Simulation summary

formula & space group & theory & formation enthalpy [eV per atom] \\
\hline
InGa5N6 & P3m1 & HSE & -0.4 \\
ZrRhP & No. 216 & GGA-PBEsol & -1.1 \\
Ta2NbRh & No. 123 & r2SCAN-L & -0.3 \\
Ag3Te2 & No. 164 & PET-OMAD-S (machine-learned potential) & 0.0 \\